DFT results

With r2SCAN+rVV10//rev-vdW-DF2, we obtain for NH3* + I* → NH2* + HI* on NiAl(110) (Al/Ni termination) (remark: the same calculation in rev-vdW-DF2 missed its lab check) an E_act vs. separately adsorbed reactants of 2.16 eV.

Calculations on N on O's site in amorphous InGaZnO4 (cooled at 270 K/ps) (at an O site originally bonded to Zn at 2.00 Å, Zn at 2.00 Å, In at 2.09 Å, Ga at 2.26 Å, Fermi level at the conduction band minimum, against ½N2 and ½O2) with r2SCAN meta-GGA (remark: a learned potential made the glass; not checked against measurements, and a related check on crystals missed; one site in one model) yield a formation energy of the defect in the -1 charge state of 4.11 eV.

With HSE06 hybrid DFT, we obtain for the Si vacancy complexed with a F interstitial in 4H-silicon carbide (P63mc) (4H polytype, charge 0, spin 3/2, on the hexagonal site of Si, about Cs symmetry, nucleus: F with 1 C at 1.44 Å, part of the defect, 2.45 Å from the atom with the most spin) (remark: a state with opposed spins is lower; not HSE06's ground state; in a test radical the isotropic part was over 25% off the all-electron value) a Fermi contact hyperfine constant for ¹⁹F of 359 MHz and an axial component b of the fluorine-19 hyperfine interaction (A∥ = a_iso + 2b) of -17.3 MHz.

With transition-state theory on HSE06-D3(BJ)//r2SCAN+rVV10, we obtain for the reaction O-H* + HfCl4 → O-HfCl3* + HCl at a full inhibitor layer of acetylacetone (enol) (bound by Hacac + OH* → C5H7O2* + H2O; 2.0 per nm²), less one molecule per cell, on a-TiO2 slab with 4.1 surface OH per nm² (1.46 nm² slab cell, gas phase at 10 Pa) (remark: not checked against measurements; one patch of a glass that a learned potential made; with estimated vibrations) an E_a(from adsorbed state, 250 °C) in the Arrhenius rate law of 0.84 eV, a log10[k(250 °C)/s⁻¹] for the adsorbed precursor state reacting of 5.0, a lg(k_rev/s⁻¹), T = 250 °C of 6.9, an E_A (Arrhenius) for volatile product desorption at 250 °C of 0.39 eV, a log10(k_des/s⁻¹) of the gaseous product at 250 °C of 12.0 and a log10 of the reaction probability per surface collision at 250 °C of 0.0.

With rev-vdW-DF2//r2SCAN+rVV10, we obtain for the reaction Ru(chd)(CO)3 → Ru(chd)(CO)2* + CO* (Ru(chd)(CO)3 = tricarbonyl(1,3-cyclohexadiene)ruthenium) at a full inhibitor layer of pyridine (bound by pyridine → C5H4N* + ½ H2; 4.5 per nm²) on bare TiN(100) (1.78 nm² cell) (remark: not checked against measurements; a higher saddle may lie on the way; from a constrained structure, not a true saddle) a transition-state energy relative to the separated reactants of 1.89 eV and a TS energy on the inhibited surface relative to that on the uninhibited surface, each at its best site of 2.35 eV.

Calculations on a Cl atom (in BCl2; bonded to B; Cl-B 1.84 Å) of reacted BCl3 (split into BCl2 (on O) and Cl (on Al)) on amorphous Al2O3 with 7.2 F atoms/nm² (coverage = 0.90/nm2) with r2SCAN ΔSCF on r2SCAN+rVV10 geometries (remark: its lab check passed, but had no case like this; one small patch, and a learned potential made the glass; the surface is metastable, as it has a lower form; other products may be lower) yield a binding energy E_b of the chlorine 2p3/2 level with respect to the vacuum level of the surface without adsorbates (calibrated to one measured line) of 206.03 eV.

With PBEsol on rescaled r2SCAN geometries, we obtain for a free-standing 0.66 nm thick (111) film of Rh (Fm-3m) (3 atomic layers, with 8 N atoms/nm² adsorbed in an ordered layer on the top face) (remark: not checked against measurements) a nitrogen adsorption energy ΔE_ads per adatom (referenced to ½ N2, negative if favorable, without zero-point correction) of -0.15 eV.

With r2SCAN+rVV10, we obtain for a surface Hf atom (bonded to 6 O, and to O of the adsorbate; 2.0 Å below the adsorbate-free surface's top heavy atom; one of 2 alike) beside intact adsorbed Hf(OMe)4 on (-111)-oriented monoclinic HfO2 after surface hydroxylation (2.3 × 10¹⁴ terminal and 2.3 × 10¹⁴ bridging OH groups/cm²) (coverage = 0.76/nm2) (remark: a bond of the surface opens) a shortest Hf–O bond length of 2.03 Å, a distance from Hf to its farthest bonded O neighbor of 2.20 Å and a distance from surface Hf to the bonded O atom of the adsorbate of 2.12 Å.

Calculations on an inhibitor layer of CF3C2H4SH (bound by CF3C2H4SH + NH2* → C3H4SF3* + NH3) on a-Si3N4 with 4.3 NH2/nm² and 4.3 NH/nm² (1.16 nm² slab cell, inhibitor loading 0.9 molecules/nm²) with r2SCAN+rVV10 (remark: one patch of a glass that a learned potential made; the slab has a lower form; this layer may not form) yield an average S-Si bond length to the surface of 2.18 Å, a Bader charge of the largest adsorbed moiety of a molecule, averaged over the molecules of -0.75 e and a dipole moment change per cell with respect to the uninhibited surface (positive end outward = positive) of -0.36 e Å.

Calculations on C2H6 on Ru(0001) bearing a (2×2) quarter layer of O at hcp sites (adsorbed without dissociation, 0.99/nm²) with r2SCAN+rVV10 yield a net atoms-in-molecules (Bader) charge on the adsorbate of 0.04 e and a Δφ upon adsorption of -0.46 eV.

With r2SCAN+rVV10, we obtain for a surface Mo atom (bonded to 10 Mo, and to Cl and Ti of the adsorbate; 1.1 Å below the adsorbate-free surface's top heavy atom) beside reacted TiCl4 (split into Cl2Ti (on Mo and O) and 2 × Cl (on Mo)) on O-covered Mo(110) (0.50 ML, threefold sites, 2×1) (coverage = 0.89/nm2) (remark: other products may be lower) a shortest Mo–Mo bond length of 2.53 Å, a longest Mo-Mo bond distance of 3.26 Å, a distance from surface Mo to the bonded Cl atom of the adsorbate of 2.53 Å and a distance from surface Mo to the bonded Ti atom of the adsorbate of 3.13 Å.

Calculations on an H atom (neighbours Ga at 1.67 Å (which has 3 O), In at 1.87 Å (4 O); nearest O at 2.72 and 2.73 Å) at an O vacancy holding two H (charge +2; as one H on metal and a hydroxyl; the missing O was bonded to 2 In and 1 Ga; nearest metals Ga at 1.7 Å, In at 2.1 Å, Zn at 3.2 Å, In at 3.3 Å and Zn at 3.4 Å) in amorphous indium gallium zinc oxide with an atomic ratio of In:Ga:Zn = 5:1:6 with r2SCAN meta-GGA (remark: such values missed their lab check, which had only other elements; a learned potential made the glass) yield a ²H C_Q of 0.070 MHz and an asymmetry η_Q of the quadrupole coupling tensor of 0.33.

Calculations on an O atom (bonded to 1 In, 1 Ga and 1 Zn; to 1 In, 2 Ga and 1 Zn without the defect; 2.71 Å from the defect) at an O vacancy holding one H (charge +1; as H on metal; the missing O was bonded to 1 In, 1 Ga and 1 Zn; nearest metals Zn at 1.7 Å, In at 2.1 Å, Ga at 2.5 Å, Ga at 3.0 Å and Zn at 3.6 Å) in amorphous indium gallium zinc oxide with an atomic ratio of In:Ga:Zn = 2:1:1 with LAK on r2SCAN geometries (remark: such values missed their lab check; a learned potential made the glass; includes a lasting rearrangement of the glass) yield a C_Q (e²qQ/h) of ¹⁷O of 5.52 MHz.

Calculations on the band of the antisymmetric deformation of CH3 bonded to Si (6 modes per cell) at the reacting site after the step Si-H* + SiMe3(NMe2) → Si-SiMe3* + HNMe2 on Si(111) slab with a single H atom adsorbed on every top-layer atom (1.2 nm² supercell) with rev-vdW-DF2 (remark: not checked against measurements; the product may have lower forms) yield an I_IR per cell (E ⊥ surface) of 3.5 km/mol.

Calculations on the gas-phase addition WO2Cl2 + HI → WO(OH)Cl2I with transition-state theory with Eckart tunneling on ωB97M-V//ωB97X-D3(BJ) (remark: not checked against measurements; part of the path wasn't followed, so the barrier may be higher; may be far slower at low pressure) yield a log10(k_∞/k_coll) at 100 °C of -10.8, a log10(k_∞/k_coll) at 200 °C of -9.5, a log10(k_∞/k_coll) at 300 °C of -8.5 and a log10(k_∞/k_coll) at 400 °C of -7.9.

Calculations on CaGa4 (I4/mmm) (r2SCAN structure) with r2SCAN + Boltzmann transport with a constant mean free path (remark: this method missed its lab check; so anisotropic that a polycrystal's value can lie far from the mean) yield a normal Hall coefficient at 295 K (low field along a, negative for n-type conduction) of 4.27 ×10⁻¹⁰ m³/C, an ordinary part of the weak-field Hall coefficient at 295 K for H//c (R_H < 0 if electron-like) of 7.91 ×10⁻¹⁰ m³/C and an ordinary Hall coefficient R_0 in the weak-field limit at 295 K, averaged over directions (negative for electron-like carriers) of 5.48 ×10⁻¹⁰ m³/C.

With rev-vdW-DF2, we obtain for solid Co(C15H21Si) (C15H21Si has SMILES CC1=C(C)C(C[Si](C)(C)c2ccc[cH-]2)=C1C) (molecular crystal, space group P-1, 4 formula units per primitive cell) (remark: this method missed its lab check on differences between like compounds; this functional's sublimation energies depend on the pseudopotentials) a sublimation energy at 0 K without ZPE of 100.9 kJ/mol, a Δ_subH at 298 K (approximated by static Δ_subE − 2RT) of 96.0 kJ/mol, an energy cost of breaking up the lattice into free molecules without geometry relaxation of 103.1 kJ/mol and an intramolecular energy change on going from the crystal conformation to the relaxed gas-phase conformation of -2.2 kJ/mol.

With DD-RSH-CAM, we obtain for Ge on Al's site in MgAl2O4 spinel (Fd-3m) (remark: this method missed its lab check) a maximum stable charge state of 1 e and a lowest stable charge state of -1 e.

Calculations on the reaction Zn(C2H5)2* → Zn vacancy + Zn(C2H5)2(g) at a top Zn atom (originally bonded to 4 Cl) on (100) surface of δ-ZnCl2 (surface unit cell of 1.82 nm²) with ωB97M-V//r2SCAN+rVV10 (remark: not checked against measurements; a state may be metastable) yield an energy cost of releasing the etch product from the surface into the gas phase of 1.42 eV.

With HSE06 (relaxed in HSE06), we obtain for an O vacancy holding one H in amorphous In-Ga oxide (In:Ga = 1:5) (E_F at the CBM, chemical potentials referenced to ½O2 and ½H2) (remark: a learned potential made the glass; not checked against measurements; some of its traps are shallow in r2SCAN, and may ionise in a larger cell) a standard deviation of the formation energy over sites, charge state -1 of 0.38 eV.

With HSE06 on r2SCAN geometries, we obtain for an H atom (of a hydroxyl; nearest O at 0.994 and 1.68 Å; its O has Ga at 1.91 Å (which has 4 O), In at 2.22 Å (6 O), In at 2.27 Å (6 O)) at interstitial H (charge +1; as a hydroxyl; nearest metals Ga at 2.3 Å, In at 2.6 Å, In at 2.8 Å, In at 3.0 Å and In at 3.0 Å) in amorphous In-Ga oxide (In:Ga = 3:1) (remark: such values missed their lab check, which had only other elements; a learned potential made the glass) a ²H C_Q of 0.212 MHz and an asymmetry η_Q of the quadrupole coupling tensor of 0.07.

Calculations on a 5-atom Rh cluster on α-cristobalite SiO2(101) with 4.9 single silanols per nm² (lowest form found, unreacted with the surface) with DFT (PBEsol) (remark: the same calculation in r2SCAN+rVV10 missed its lab check; may include a change of the surface itself; rests on an intact structure that is metastable against reacting with the surface; a cluster changed between flat and heaped in this method) yield an average adatom–adatom binding energy per atom of the cluster, isolated-adatom reference (positive = attractive) of 1.91 eV, an E_(N−1) + E_1 − E_N (adsorbed clusters and isolated adatom) of 2.71 eV, an excess energy per atom relative to the bulk metal of 2.93 eV and an E_bind per atom, free-atom reference (positive = stable) of 3.75 eV.

With optB88-vdW//rev-vdW-DF2, we obtain for the elementary step cyclo[C(CH2CH3)CH2CH2CH2CH]* → cyclo[C(CH2CH3)CH2CH2CHCH]* + H* on the Ni(111) surface (remark: not checked against measurements) a ΔE_r (each adsorbed species calculated separately) of -0.24 eV.

Calculations on the gas-phase dissociative electron attachment e⁻ + RhClBr → RhBr⁻ + Cl with CCSD(T)//ωB97X-D3(BJ) (remark: not checked against measurements; spin-contaminated) yield a minimum energy thermochemically required for the reaction at 0 K of 1.44 eV.

Calculations on the reaction C5HF6O2* + H2O → Hhfac + OH* at a full inhibitor layer of hexafluoroacetylacetone (enol) (bound by Hhfac → C5HO2F6* + ½ H2; 2.7 per nm²) on clean Cu(111) (1.48 nm² surface unit cell) with r2SCAN+rVV10 (remark: this method missed its lab check on layers' densities and losses; includes a rearrangement of the surface) yield a ΔE‡ (from the adsorbed state) of 0.74 eV.

Calculations on a substrate-free ZrO2 film 6 cation layers thick, cut parallel to the (001) plane of the tetragonal P42/nmc crystal (Miller indices referred to a 3.6 × 3.6 × 5.2 Å cell, 2 HCl adsorbed per 26 Å² surface cell on each side) with one-shot HSE06 on r2SCAN+rVV10 orbitals and geometries (remark: not checked against measurements; sensitive to the arrangement of H; the k-mesh can miss a band edge) yield an electron affinity E_vac − E_C (bulk E_C, avg. of both faces) of 4.14 eV.

Calculations on the second intermediate in the aqueous cleavage of the Si-Si bond of Si(OH)3-SiH2OH (a cluster model of silicon) by water (3 further explicit waters, in pure water, associative path; at this point: adduct) with ωB97M-V/SMD//B3LYP-D4 yield a Wiberg bond index of the Si–Si bond to the leaving group of 0.86, an IAO charge on the central Si atom of 1.48 e and a net atomic charge of the leaving Si from IAO population analysis of 0.75 e.

Calculations on the gas-phase dissociation BMe2(NMe2) → BMe(NMe2) + CH3 with CCSD(T)//ωB97X-D3(BJ) (remark: not checked against measurements) yield a BDE(0 K) of 4.32 eV.

Calculations on the reaction Al(CH3CH(CH2)CH3)2* → Al(CH3CH(CH2)CH3)* + CH3CH(CH2)CH3* on Al-terminated Al3Ti(110) with harmonic transition-state theory on r2SCAN+rVV10//rev-vdW-DF2 (remark: the same calculation in rev-vdW-DF2 missed its lab check on barriers; no saddle was found on the path) yield a log10 k_fwd (s⁻¹) at 200 °C of 12.9, a log10 k_fwd (s⁻¹) at 300 °C of 13.0, a log10 k_fwd (s⁻¹) at 400 °C of 13.0 and a log10 of the reverse rate constant in s⁻¹ at 300 °C, per site at unit coverages of 12.8.

Calculations on F⁻-induced Si–O bond scission of Si(OH)2F-OH in water (3 extra explicit H2O, [etchant] = 1 M, associative pathway) with DLPNO-CCSD(T)/CBS//B3LYP-D4 plus ωB97M-V/SMD solvation (remark: this method missed its lab check; the change with temperature is unreliable) yield a log10 of the per-bond transition state theory rate in s⁻¹ at 80 °C in 1 M etchant of -0.5.

Calculations on the gas-phase reaction In(acac)3 + NH3 → In(NH2)(acac)2 + Hacac (acac: acetylacetonato) with ωB97M-V//PBE0-D3(BJ) (remark: not checked against measurements) yield a ΔH_298K for the reaction of 105.5 kJ/mol, a Gibbs free energy of reaction at 298 K and 1 bar of 86 kJ/mol, a Gibbs free energy of reaction at 500 K and 1 bar of 71 kJ/mol and a Gibbs free energy of reaction at 700 K and 1 bar of 56 kJ/mol.

With HSE06 on r2SCAN+rVV10 geometries, we obtain for the polar Pca2₁ phase of ZrO2 with 6.25 cat.% C (zero external stress, single Zr30C2O64 SQS cell, lowest-lying free (unconstrained) switching path found, 32-f.u. cell) a calculated energy band gap (at the transition state) of 4.9 eV.